Calculated properties

FeGa3N4 in P3m1 by r2SCAN -> rigidity modulus 97 GPa, elastic modulus (E) 249 GPa
CaCuSnS2 in Pm by r2SCAN -> E_form -1.14 eV/atom